MgHg2O3 (#1); rev-vdW-DF2 (remark: doubtful: the cell and its end members may not have kept one structure); excess enthalpy over a mechanical mixture of P3221 HgO and P3221 MgO 114.9 meV/atom